{"compound": "Ru2FeSi", "space_group": "Fm-3m", "system": "(110) surface, t_film = 6.3 Å", "method": "r2SCAN meta-GGA", "magnetic moment [Bohr magnetons per atom]": 1.06}